{"compound": "RhSnY2", "space_group": "P4/mmm, tetragonal", "method": "r²SCAN", "interband ε_2 at 0.5 eV": 18, "interband ε_2 at 0.75 eV": 22, "interband ε_2 at 1 eV": 31, "interband ε_2 at 1.25 eV": 30, "interband ε_2 at 1.5 eV": 28, "interband ε_2 at 2 eV": 21}
{"compound": "CrF6La", "space_group": "R-3m, rhombohedral", "method": "r²SCAN+U shifted to the HSE06 gap", "lowest photon energy with direct absorption coefficient α_dir ≥ 1 μm⁻¹ [eV]": 6.00, "calculated absorption onset relative to the band gap [eV]": 0.23, "lowest photon energy with direct absorption coefficient α_dir ≥ 10 μm⁻¹ [eV]": 8.27, "direct contribution to the absorption coefficient at 589 nm [per μm]": 0.00, "ideal solar cell efficiency η (thickness L = 0.5 μm, direct absorption) [%]": 0.0}